Calculated properties

an isolated pair of neutral H and In atoms, lowest electronic state found
functional: scalar-relativistic r2SCAN
E(HOMO) at a distance of 0.25 Å: -4.23 eV
E(HOMO) at a distance of 0.3 Å: -4.18 eV
E(HOMO) at a distance of 0.35 Å: -4.15 eV
E(HOMO) at a distance of 0.4 Å: -4.13 eV
E(HOMO) at a distance of 0.45 Å: -4.12 eV
E(HOMO) at a distance of 0.5 Å: -4.11 eV

gas-phase dissociative ionization e⁻ + Ru(dmbd)(CO) → Ru(CO)⁺ + dmbd + 2 e⁻, dmbd: 2,3-dimethylbutadiene
functional: ωB97M-V//ωB97X-D3(BJ)
remark: not checked against measurements; far from the other functionals
thermodynamic threshold energy at 0 K: 9.92 eV

Sc-alloyed layered hexagonal AlN (buckling fixed at zero) with an overall Sc cation fraction of 41.7% and doped and undoped layers alternating along the c axis, stress-free, Al28Sc20N48 cell
functional: r2SCAN+rVV10
volume per cation: 22.59 Å^3
c-to-a ratio: 1.238

Ta(110) with 0.8 F per nm² on its terrace, etch step *TaOF2 + *F → TaOF3(g) (the Ta is an adatom, and takes F from the terrace), 1.23 nm² cell
functional: RPBE//r2SCAN+rVV10
remark: not checked against measurements; its electronic state is in doubt
reaction energy including product desorption: 1.90 eV
surface reaction energy before product desorption: 0.32 eV
desorption energy of the product molecule: 1.58 eV

α-quartz SiO2 in P3221, F on O's site next to a vacancy of Si, charge -2, spin 1/2, about C1 symmetry, nucleus: O with 1 Si at 1.58 Å, 2.29 Å from the atom with the most spin
functional: PBEsol on HSE06 geometries
remark: HSE06, which gave the structure, may spread the hole too far
isotropic hyperfine parameter a for ¹⁷O: -104 MHz
¹⁷O axial hyperfine parameter b with A∥ = a + 2b: -53.5 MHz
CQ(¹⁷O): -6.20 MHz
net spin within the atom's Voronoi cell: 0.363 electrons

product adduct in the gas-phase ligand-exchange reaction of TiCl4 with AlH3 to give TiHCl3 and AlH2Cl, singlet
functional: ωB97M-V//ωB97X-D3(BJ)
remark: not checked against measurements
relative enthalpy ΔH at 298 K (isolated reactants taken as zero): -99.7 kJ/mol

SnMo6Se8 (tin molybdenum selenide) in R-3, rhombohedral, r2SCAN structure
functional: HSE
resistivity–mean free path product for transport along a, constant-λ approximation: 77.9 ×10⁻¹⁶ Ω m²
c-axis ρ₀λ figure of merit in the constant-mean-free-path approximation: 55.3 ×10⁻¹⁶ Ω m²
ρλ (constant λ, from direction-averaged σ): 68.5 ×10⁻¹⁶ Ω m²

an isolated pair of neutral Hf and Re atoms, lowest electronic state found, relative to the separate atoms
functional: scalar-relativistic PBE0
remark: not checked against measurements
interaction energy at a separation of 1 Å: 259.1 eV

low-density a-InGaZnO4 (ρ = 5.53 g/cm³), O atom (bonded to 1 In, 1 Ga and 1 Zn at 1.86 to 2.11 Å), defect-free, quenched sample 7
functional: r2SCAN with semicore states
remark: such values missed their lab check; a learned potential made the glass
C_Q (e²qQ/h) of ¹⁷O: 4.40 MHz

BBr2 adsorbed on W(110)
functional: optB88-vdW//rev-vdW-DF2
remark: the same calculation in rev-vdW-DF2 missed its lab check; some starts fell apart, so it may be short-lived
formation energy relative to HBr(g), BH3(g) and H2(g): -3.39 eV

4H-silicon carbide in P6_3mc, hexagonal, zinc on the carbon site (Zn_C), 4H polytype, hexagonal (h) C site, neutral, 2 unpaired electrons
functional: HSE06 (partly with r2SCAN force constants) + T-matrix
remark: not checked against measurements; leaves out scattering by the defect's spin or reorientation; from a small supercell, whose images affect the defect strongly
resonance frequency for phonon scattering: 3.9 THz

hydroxylated monoclinic ZrO2(-111) with 4.5 bridging OH nm⁻², tricarbonyl(trimethylenemethane)ruthenium adsorbed on a full inhibitor layer of acetic acid (bound by AcOH + OH* → C2H3O2* + H2O; 4.5 per nm²), 1.33 nm² cell, gas at 10 Pa
functional: transition-state theory on rev-vdW-DF2//r2SCAN+rVV10
remark: not checked against measurements; with estimated vibrations
log10(equilibrium coverage) of the molecularly adsorbed species at 250 °C, as a fraction of sites and with reactions neglected: -8.4